Calculations on ordered PbS$_{0.5}$Te$_{0.5}$ (R-3m, No. 166) with RPBE yield an atomic volume of 32 Å³ per atom.
Calculations on Zn2HfSnO6 (R3) (at 8 GPa) with PBEsol yield a volumetric change of -3.903 %.
With PBE, we obtain for Sn$_{2}$GeSiO$_{8}$ (Pmmm, No. 47) a bulk elastic modulus of 195 GPa.
Calculations on Zr2TiPtSi4 (Pm) with SCAN yield a DOS within ~0.2 eV of E$_{F}$ of 0.376 states/eV per atom.